{"compound": "infinite-layer NiLaO2", "system": "pressurized to 10 GPa", "method": "GGA-PBEsol", "remark": "doubtful", "atomic volume [Å3/atom]": 12.0}
{"compound": "Pt2Cr", "space_group": "I4/mmm", "method": "GGA-PBEsol", "remark": "doubtful", "magnetocrystalline anisotropy energy (MAE, easy axis positive) [meV atom⁻¹]": -0.475, "K_u [MJ/m³]": -5.446}
{"compound": "Ba2LaNbO6", "space_group": "C2/m", "method": "SevenNet-l3i5+D3(BJ) (machine-learned potential)", "bulk modulus K [GPa]": 123}
{"compound": "Ru3Co2Rh3", "space_group": "Pmm2", "system": "+1.5% shear strain between [010] and [001]", "method": "GGA-PBEsol", "average DOS within approximately ±0.2 eV of the Fermi level [states/eV per atom]": 1.240, "spin polarisation of the electronic states near the Fermi level [%]": 3.48, "maximum atom-resolved spin moment [μB]": 1.234, "ΔE vs. the undeformed cell [meV atom⁻¹]": 0.897, "shear stress [GPa]": 1.526}
{"compound": "TiMgCl6", "space_group": "P3", "method": "GGA-PBEsol", "formation energy per atom [eV atom⁻¹]": -1.64}
{"compound": "ordered In0.5Ga0.25Al0.25N", "space_group": "Amm2", "method": "HSE06", "calculated min. direct gap [eV]": 1.803}
{"compound": "PtPd3Mo4", "space_group": "Fmm2", "method": "GGA-PBEsol", "atomic volume [Å3/atom]": 14.7}
{"compound": "Y2OS2", "space_group": "P4/nmm", "method": "rVV10", "Voigt–Reuss–Hill shear modulus [GPa]": 16.71, "E_Hill [GPa]": 46.77, "C11 [GPa]": 155.8, "C12 [GPa]": 50.79, "C13 [GPa]": 42.29, "C33 [GPa]": 122.1}
{"compound": "SrB2S4", "space_group": "Cccm", "method": "BEEF-vdW", "remark": "without LO-TO splitting", "highest phonon wavenumber at q = 0 (without LO–TO splitting) [1/cm]": 777}
{"compound": "EuZnSbF", "space_group": "P4/nmm", "system": "+1.5% shear strain between [001] and [100]", "method": "HSE06", "magnetic moment per atom [μ_B/atom]": 1.75}
{"compound": "Pb4N2HCl", "space_group": "R-3m", "method": "PET-OMAD-S (machine-learned potential)", "lowest q = 0 optical phonon frequency ν_opt (minus sign if imaginary) [1/cm]": 19.59}
{"compound": "AgBGe4N4", "space_group": "P-43m", "method": "PET-OMAD-S (machine-learned potential)", "remark": "doubtful: the cell is unstable against strain in DFT", "bulk modulus K [GPa]": 33}